Task: estimate the DFT (r2SCAN) result for Mn3Ti2Zr3 (#5).
Answer: crystallographic density D_x 6.04 g/cm3, energy relative to the most stable decomposition products 16 meV/atom, cohesive energy 4.60 eV atom⁻¹ and total DOS at the Fermi energy 1.05 per eV per atom

Q: What does r²SCAN+rVV10 give for YZrAsS5 (P21)?
A: The crystallographic density D_x is 4.19 g/cm3, the energy relative to the most stable decomposition products is 71 meV/atom and the cohesive energy is 5.03 eV atom⁻¹.

Task: estimate the DFT (r2SCAN) result for RuRbO2 (#63).
Answer: crystallographic density D_x 4.17 g/cm3, energy relative to the most stable decomposition products 112 meV/atom and cohesive energy 4.39 eV atom⁻¹

Q: What does r²SCAN+rVV10 give for Sc2SiTe5 (#2)?
A: The crystallographic density D_x is 5.15 g/cm3, the energy relative to the most stable decomposition products is 24 meV/atom and the cohesive energy is 4.15 eV atom⁻¹.